the lithium nickel boride LiNiB (space group Cmcm) was studied in r²SCAN, where its solar absorptance αs (flat surface) equals 46 %, its plasmonic quality factor −ε1/ε2 at 250 nm equals 0.00, its reflectance R at λ = 250 nm equals 31 %, its visible light transmittance of a film 10 nm thick equals 48 %, its ΔR between polarizations at 250 nm equals 11 points and its median-to-maximum ratio of the plasma frequencies along the three principal axes equals 0.91.
MgOsZnH6 (space group F-43m) was studied in r2SCAN+D3, where its D_calc equals 6.83 g/cm³ and its energy above the convex hull of competing phases equals 23 meV atom⁻¹.
Within HSE, the calcium beryllium phosphide CaBe2P2 (space group P-3m1) is found to have a calculated band gap of 1.38 eV.
the lithium copper sulfide LiCu3S8 (space group R-3) (wavelength: 633, thickness: 10) was studied in GGA-PBEsol, where its yellowness (b*) equals -24, its C* equals 24, its solar absorptance αs (flat surface) equals 56 %, its visible light transmittance of a film 10 nm thick equals 77 %, its hyperbolic window width ΔE equals 0.00 eV and its ΔR between polarizations at 633 nm equals 9 points.
intermetallic RhAuBi4 (space group P4/mmm) was studied in r²SCAN, where its net spin moment equals 0.00 μB/atom.
the sodium molybdenum sulfide NaMo6S8 (space group P-1) was studied in r²SCAN, where its D_calc equals 4.77 g/cm³, its energy above the convex hull of competing phases equals 57 meV atom⁻¹, its cohesion energy equals 4.74 eV/atom and its DOS(EF) equals 0.40 per eV per atom.
Within r²SCAN, the lithium barium antimonide LiBaSb (space group P-6m2) is found to have an optical dielectric constant calculated with r2SCAN of 8.51.
Within r²SCAN, the cesium lithium oxide Cs3LiO (space group P63/mcm) is found to have a minimum plasma energy over polarizations of 2.13 eV, a solar absorptance αs (flat surface) of 60 % and a visible light transmittance of a film 200 nm thick of 13 %.